Calculated properties

Cu2GeS3 (Cm); PBEsol (remark: doubtful: it relaxed to a cell whose proportions differ from the given one's by over 8%); density of states within about 0.4 eV of the Fermi level 0.138 states/eV per atom